Al7Ti8SbN16 [P-1, #2] | r2SCAN meta-GGA | net magnetization: 0.0 Bohr magnetons per atom
Ti3GeO8 [P2/m, #10] | HSE06 hybrid DFT | computed Eg (direct): 3.20 eV
Mg2Pd5Pt4 [P-1, #2], neutral palladium monovacancy (VPd), Pd-rich | r2SCAN meta-GGA | formation energy: 1.0 eV
KNa2CuO2 [I4mm, #107], (110)-oriented surface | r2SCAN meta-GGA | IP: 1.9 eV